Simulation summary

1. Sn3Ge5Si4 (Cm), Al_Ge center (site 5 of 5), sublattice concentration 1/15: TM (remark: doubtful: it includes the strain energy of another functional's geometry) substitution energy 0.33 eV
2. SrPtAl6 (P4/mmm), Pd_Pt center, sublattice concentration 1/4: DFT (LDA) (remark: doubtful: it includes the strain energy of another functional's geometry) substitution energy 0.73 eV
3. PtTe (P6_3/mmc), Li_Pt center, sublattice concentration 1/16: MACE-MPA-0 (machine-learned potential) substitution energy -1.14 eV
4. ordered Hf0.25Zr0.75P (Pm-3m), As_P center (next to 2 Hf and 4 Zr), sublattice concentration 1/16: DFT-PBEsol substitution energy 0.57 eV
5. Ag2HgSiSSe3 (Cm), As_S center, sublattice concentration 1/4: r²SCAN+D3(BJ) substitution energy 1.64 eV
6. BaCoGa4 (Pmma), Cu substituting for Co, 1 in 4: DFT-PBEsol substitution energy 0.42 eV
7. Ti2GaN (P6_3/mmc), Al_Ga center, sublattice concentration 1/8: DFT-HSE06 substitution energy 0.15 eV
8. HfSe (I4_1md), Bi_Hf center, sublattice concentration 1/18: r²SCAN+rVV10 (remark: doubtful: it includes the strain energy of another functional's geometry) substitution energy 4.29 eV